## HfCoGe(1 0 0) [Pnma, No. 62], 9.6 Å film
DFT-r2SCAN results
surface energy: 2.29 J/m²

## α-RhBi<sub>2</sub>(0 1 0), 6.8 Å film
WC results
remark: doubtful: it includes the strain energy of another functional's geometry
surface energy: 0.91 J/m²

## ordered Cd<sub>0.6</sub>Zn<sub>0.4</sub>Te(0 1 0) [Cm, No. 8], 8.9 Å film
BEEF-vdW results
remark: doubtful: it includes the strain energy of another functional's geometry
surface energy: 0.24 J/m²

## Pb<sub>2</sub>RuBiO<sub>6</sub>(0 0 1) [P2<sub>1</sub>/c, No. 14], 12.5 Å film
r2SCAN+rVV10 results
remark: not the ground state; doubtful: it includes the strain energy of another functional's geometry
surface energy: 0.77 J/m²

## uranium sesquinitride (U<sub>2</sub>N<sub>3</sub>) [P-3m1, No. 164], (10-11) surface, 8.3 Å film
PBEsol+SOC results
surface energy: 1.38 J/m²

## LiBa<sub>2</sub>CuP<sub>2</sub>(11-20) [P-6m2, No. 187], 10.7 Å film
DFT-PBEsol results
surface energy: 0.77 J/m²

## Ce2S3 [Pnma], (001) surface, 7.6 Å film
DFT-PBEsol results
surface energy: 1.13 J/m²

## V<sub>2</sub>TiO<sub>5</sub>(0 0 1) [Cmcm, No. 63], 14.6 Å film
DFT-PBEsol results
surface energy: 1.18 J/m²

## SrIrSi [P213], (001) surface, 12.9 Å film
PET-MAD-S 1.6 (machine-learned potential) results
surface energy: 1.27 J/m²

## Ti<sub>6</sub>NO(10-10) [P-31c, No. 163], 8.9 Å film
SevenNet-l3i5 (machine-learned potential) results
surface energy: 1.08 J/m²

## tetragonal YOCl [P4/nmm], (100) surface, 9.7 Å film
DFT-PBEsol results
surface energy: 0.85 J/m²

## MgCo<sub>4</sub>Ge<sub>6</sub>(0 0 1) [I-42m, No. 121], 8.6 Å film
SevenNet-l3i5 (machine-learned potential) results
surface energy: 0.88 J/m²

## CaIrGa<sub>4</sub>(0 0 1) [Pmma, No. 51], 6.9 Å film
r2SCAN+SOC results
remark: doubtful: it includes the strain energy of another functional's geometry
surface energy: 1.08 J/m²

## TiPtGe<sub>2</sub>(0 1 0) [Pmc2<sub>1</sub>, No. 26], 12.9 Å film
PET-OMat-S (machine-learned potential) results
surface energy: 1.22 J/m²

## Co<sub>3</sub>NiCu<sub>3</sub>(1 0 0) [I4mm, No. 107], 3.7 Å film
PET-OMat-S (machine-learned potential) results
surface energy: 2.14 J/m²

## Cd<sub>3</sub>Se<sub>2</sub>Te(0 1 0) [Fdd2, No. 43], 19.8 Å film
r2SCAN+D3(BJ)-ATM+SOC results
remark: doubtful: it includes the strain energy of another functional's geometry
surface energy: 0.39 J/m²

## FeIrPt₆(1 0 0) [I4/mmm], 9.6 Å film
DFT-r2SCAN results
surface energy: 2.32 J/m²

## Ag<sub>2</sub>HgGeSe<sub>3</sub>Te(0 1 0) [Cm, No. 8], 12.6 Å film
DFT-PBEsol results
surface energy: 0.32 J/m²

## CoV(1 1 0) [Pm-3m, No. 221], 6.1 Å film
SevenNet-l3i5 (machine-learned potential) results
surface energy: 2.44 J/m²

## YbAuSb(10-10) [P6<sub>3</sub>mc, No. 186], 16.1 Å film
SCAN+rVV10 results
remark: doubtful: it includes the strain energy of another functional's geometry
surface energy: 1.21 J/m²

## Fe<sub>2</sub>ZnAl(1 0 0) [I-4m2, No. 119], 7.2 Å film
DFT-PBEsol results
surface energy: 2.12 J/m²

## Be<sub>2</sub>HgZnTe<sub>4</sub>(11-20) [P3m1, No. 156], 4.2 Å film
PET-MAD-S 1.6 (machine-learned potential) results
surface energy: 0.20 J/m²

## CaYRh4Sn2 [P-6m2], (11-20) surface, 8.9 Å film
DFT-r2SCAN results
surface energy: 1.33 J/m²

## Ti<sub>3</sub>GaC(1 1 0) [C2/m, No. 12], 5.9 Å film
PET-MAD-S 1.6 (machine-learned potential) results
surface energy: 2.63 J/m²

## pyrite-type SnN<sub>2</sub>(0 0 1), 10.2 Å film
DFT-PBEsol results
surface energy: 1.51 J/m²

## Ba<sub>2</sub>IrO<sub>3</sub>(0 1 0) [Immm, No. 71], 6.0 Å film
PET-MAD-S 1.6 (machine-learned potential) results
surface energy: 1.27 J/m²

## MnSi2 [I4/mmm], (001) surface, 14.6 Å film
DFT-r2SCAN results
remark: doubtful
surface energy: 2.14 J/m²

## Sc<sub>5</sub>Ru<sub>4</sub>Au(1 1 0) [P4/mmm, No. 123], 6.8 Å film
PET-MAD-S 1.6 (machine-learned potential) results
surface energy: 2.05 J/m²

## Rh3BSn [P4/mbm], (100) surface, 11.4 Å film
DFT-r2SCAN results
surface energy: 1.74 J/m²

## ScZr2In3 [Cmmm], (100) surface, 4.4 Å film
MACE-MPA-0 (machine-learned potential) results
surface energy: 1.07 J/m²

## Ca<sub>5</sub>Mg(11-20) [P-6m2, No. 187], 5.7 Å film
DFT-r2SCAN results
surface energy: 0.53 J/m²

## B1 neodymium phosphide(0 0 1), 8.7 Å film
BLYP+U results
remark: doubtful: it includes the strain energy of another functional's geometry
surface energy: 1.66 J/m²